DFT results

r2SCAN ΔSCF run on C in Fd-3m, hydrogen–carbon complex (H_i–C_i), charge +1, atom: C with 1 H at 1.01 Å and 3 C at 1.30 to 1.45 Å, part of the defect (remark: such values missed their lab check) finished: initial-state part of the C 1s shift (relative to the perfect crystal) = -0.99 eV, final-state (screening) part of the C 1s shift (relative to the perfect crystal) = 0.21 eV
r2SCAN ΔSCF on r2SCAN+rVV10 geometries run on bare Ir(111), C atom (bonded to H, 2 C and Mg; one of 4 alike) of intact adsorbed MgCp2, coverage 0.98 per nm² (remark: not checked against measurements; partly dissociated, with a bond stretched by over 18%) finished: initial-state part of the C 1s shift (relative to C bonded to H, 2 C and Mg in gaseous MgCp2, after adding the adsorbate-free surface's work function) = 2.02 eV
r2SCAN ΔSCF on r2SCAN+rVV10 geometries run on pristine p(2×2)-reconstructed Si(100) with buckled dimers, C atom (bonded to O and Mo, and to Si of the surface) of intact adsorbed Mo(CO)6, surface coverage 0.85 nm⁻² (remark: not checked against measurements; at best metastable, as a reacted form is lower) finished: initial-state part of the C 1s shift (relative to C bonded to O and Mo in gaseous hexacarbonylmolybdenum) = -0.16 eV
r2SCAN ΔSCF on r2SCAN+rVV10 geometries run on dried amorphous SiO2, with strained, exposed Si and 1.4 free OH per nm², C atom (bonded to 2 O and C) of intact adsorbed tBuCOOH, coverage 0.69 per nm² (remark: not checked against measurements; one small patch, and a learned potential made the glass; the surface is metastable, as it has a lower form; at best metastable, as a reacted form is lower) finished: initial-state part of the C 1s shift (relative to C bonded to 2 O and C in gaseous tBuCOOH) = 2.39 eV
r2SCAN ΔSCF on r2SCAN+rVV10 geometries run on hexagonal La2O3 with a bare (0001) surface, C atom (in C2H3O2; bonded to 2 O and C, and to La of the surface) of reacted acetic acid (split into C2H3O2 (on La) and H (on O)), surface coverage 0.83 nm⁻² (remark: not checked against measurements; other products may be lower) finished: initial-state part of the C 1s shift (relative to C bonded to 2 O and C in gaseous AcOH) = -0.17 eV
r2SCAN ΔSCF run on 4H-CSi, hydrogen–boron complex (H_i–B_Si), 4H polytype, charge 0, on the Si site with 4 C at 1.89 to 1.90 Å, atom: C with 1 H at 1.09 Å and 3 Si at 1.86 Å, 1.1 Å from the defect (remark: such values missed their lab check; r2SCAN's shift here is over 25% off that measured for like bonds) finished: initial-state part of the C 1s shift (relative to the same site in the perfect crystal) = -0.02 eV, final-state (screening) part of the C 1s shift (relative to the same site in the perfect crystal) = 0.09 eV
r2SCAN ΔSCF on r2SCAN+rVV10 geometries run on amorphous InGaZnO4 with a surface OH density of 6.9 nm⁻², C atom (in C5HF6O2; bonded to H and 2 C) of reacted hexafluoroacetylacetone (enol) (split into C5HF6O2 (on Ga) and H (on O)), surface coverage 0.86 nm⁻² (remark: not checked against measurements; one small patch, and a learned potential made the glass; the surface is metastable, as it has a lower form; other products may be lower) finished: initial-state part of the C 1s shift (relative to C bonded to H and 2 C in gaseous Hhfac) = -0.48 eV
r2SCAN ΔSCF on r2SCAN+rVV10 geometries run on (2×2)-O_hcp/Ru(0001) at θ_O = 0.25, C atom (in C3H9AlN; bonded to 3 H and N; one of 3 alike) of reacted AlH3(NMe3) (split into C3H11AlN (on O and Ru) and H (on Ru)), surface coverage 0.99 nm⁻² (remark: not checked against measurements; other products may be lower) finished: initial-state part of the C 1s shift (relative to C bonded to 3 H and N in gaseous AlH3(NMe3), after adding the adsorbate-free surface's work function) = 1.62 eV